Q: What does LDA give for Ga2SbBi [P-4m2, No. 115]?
A: The bulk modulus is 49 GPa.

Task: estimate the r2SCAN result for Lu4ScAl5 [P4/mmm, No. 123].
Answer: volume per atom 20.9 Å^3/atom

Task: estimate the PBEsol result for MgRh4ZnGa2 [P4/mmm, No. 123] (P4/mmm order with 33% unlike pairs).
Answer: density of states within about 0.4 eV of the Fermi energy 0.312 states/eV per atom and relative energy vs. the P4/mmm ordering with 100% heteroatomic pairs 13.94 meV atom⁻¹

Task: estimate the TM result for ZrFe5B2 [Immm, No. 71] (spins ferromagnetic) (remark: doubtful: it includes the strain energy of another functional's geometry).
Answer: ΔE_f -0.36 eV atom⁻¹